Task: estimate the DFT-r2SCAN result for PtNiAl2 in I-4m2.
Answer: density of electronic states g(E) within roughly 0.2 eV on either side of the Fermi level 0.230 states/eV per atom, Fermi velocity averaged over the Fermi surface 8.015 10⁵ m/s, free-carrier plasma energy averaged over all directions 5.644 eV, Drude ħω_p (ab-plane component) 6.235 eV, c-axis Drude plasma frequency 4.220 eV and ρ × λ (directional average) 13.52 10⁻¹⁶ Ω m²

Q: What does SOGGA11 give for TiRhNi2 in No. 123?
A: The cell volume per atom is 13 Å^3/atom.

Task: estimate the r²SCAN+SOC result for CaRuZn in No. 74.
Answer: density of electronic states g(E) within roughly 0.2 eV on either side of the Fermi level 0.539 states/eV per atom

Q: What does PET-OMat-S (machine-learned potential) give for Ca4Pd4ZnAg in C2/m?
A: The cell volume per atom is 22 Å^3/atom.

Task: estimate the DFT-PBEsol result for InGaAl4P2As4 in No. 8 (under biaxial strain of +3% in the (100) plane).
Answer: calculated smallest direct gap 1.016 eV

Q: What does r²SCAN+D3(BJ) give for CdPbSeTe in No. 156 (at 1.5 GPa)?
A: The ΔV/V0 is -4.992 %.

Q: What does DFT-HSE06 give for LiNi2Si in Fm-3m?
A: The min. optical phonon freq. at Γ (imag. as negative) is 193.7 1/cm.

Task: estimate the DFT-r2SCAN result for HfScCu in No. 129.
Answer: cell volume per atom 19 Å^3/atom

Q: What does HSE12 give for BaCuAs2 in No. 63 (under biaxial strain of -1.5% in the (001) plane)?
A: The density of electronic states g(E) within roughly 0.2 eV on either side of the Fermi level is 0.213 states/eV per atom.

Q: What does DFT-PBEsol give for Na2GaI3 in No. 71?
A: The heat of formation is -1.1 eV atom⁻¹.

Task: estimate the DFT-r2SCAN result for MgPbSeS in No. 109.
Answer: min. optical phonon freq. at Γ (imag. as negative) -125.0 1/cm

Q: What does DFT-HSE06 give for Ta2W2Ir in No. 139?
A: The heat of formation is -0.3 eV atom⁻¹.